First-principles data

crystal & symmetry & case & theory & remark & result \\
\hline
Tl4In4ICl3Br4 & I4mm & - & MACE-MPA-0 (machine-learned potential) & - & highest zone-centre vibration of the computed cell 115.5 cm⁻¹ \\
In5AlN6 & P3m1 & neutral Al-on-In antisite (site 2 of 5), 36-atom cell, from the pure elements & PW91 & doubtful: it includes the strain energy of another functional's geometry & formation energy -3.0 eV \\
AlAs₃BGa & P3m1 & (11-20) surface plane, 9.6 Å film & HSE06@PBE & - & electron affinity 4.1 eV \\
ordered Sn₀.₅Ge₀.₂₅Si₀.₂₅ & C2/m & - & r2SCAN meta-GGA & - & calculated band gap 0.0 eV \\